{"formula": "GaAl2Sb3", "sg": "C222, no. 21", "xc": "vdW-DF3-opt2", "V/N [Å^3/atom]": 29.4}
{"formula": "Na4LiI5", "sg": "R-3m, no. 166", "xc": "r²SCAN", "lowest optical phonon frequency at Γ (imaginary shown as negative) [cm⁻¹]": 28.91, "mean clamped-ion dielectric constant": 3.268, "n_avg (long-wavelength limit, mean over directions)": 1.808, "signed birefringence (nε − nω)": -0.003}
{"formula": "Ag2Cu3Zn", "sg": "P4/mmm", "xc": "HSE", "near-Fermi-level density of states (DOS, window half-width ≈ 0.2 eV) [states/eV per atom]": 0.247}
{"formula": "AcSCl", "sg": "F-43m, no. 216", "case": "(111) in-plane biaxial strain of +1%, no out-of-plane cell relaxation", "xc": "BEEF-vdW", "lowest optical phonon frequency at Γ (imaginary shown as negative) [cm⁻¹]": 135.1}